{"compound": "cubic Ba₂ZrFeO₆", "space_group": "#225", "method": "PBEsol", "magnetic moment [μB/atom]": 0.20}